Computed values

Cu2InGaO4 (P2/m) / PBEsol+D3(BJ) / electron effective mass m* 0.49 mₑ
ordered GaP0.2As0.8 (R3m) / r²SCAN+D3(BJ) / electron effective mass m* 0.07 mₑ
InAlO3 (R32) / optB88-vdW / electron effective mass m* 0.24 mₑ
strontium selenide (Fm-3m), +3.6% [001]/[110] shear strain / r2SCAN (remark: doubtful) / electron effective mass m* 0.39 mₑ
Mg4ZrSnSi2N8 (P1) / PBEsol / electron effective mass m* 0.35 mₑ
BaSrNI (R3m) / PBEsol / electron effective mass m* 0.53 mₑ
CsLuS2 (R-3m) / PBEsol / electron effective mass m* 0.42 mₑ
zirconium silicate (P321), in the unit cell of GeSiO4 / revTPSS / electron effective mass m* 0.61 mₑ